| crystal | space group | system | functional | atomic volume [Å3/atom] |
|---|---|---|---|---|
| In3GaO6 | #155 | +2.25% biaxial strain in the (10-10) plane | GGA-PBEsol | 12 |